Calculated properties

rev-vdW-DF2//r2SCAN+rVV10 gives the reaction HfCl4 → HfCl3* + Cl* at a full inhibitor layer of 1,2-ethanedithiol (bound by ethanedithiol → C2H5S2* + ½ H2; 3.2 per nm²), less one molecule per cell, on bare Ru(0001) (1.57 nm² cell) (remark: not checked against measurements) an energy change of reaction from isolated reactants to adsorbed products of -2.62 eV.